DFT results

InGaZnO4 in a low-density amorphous state at 4.75 g/cm³, H atom (neighbours Ga at 1.71 Å (which has 3 O), In at 2.06 Å (5 O); nearest O at 2.65 and 2.79 Å) at an O vacancy holding one H (charge +1; as H on metal; the missing O was bonded to 2 In, 1 Ga and 1 Zn; nearest metals Ga at 2.0 Å, In at 2.0 Å, In at 2.5 Å, Zn at 2.8 Å and Zn at 3.5 Å) by HSE06 on r2SCAN geometries (remark: such values missed their lab check, which had only other elements; a learned potential made the glass) → ²H NMR quadrupolar coupling parameter C_Q 0.043 MHz, asymmetry parameter of the nuclear quadrupole interaction 0.65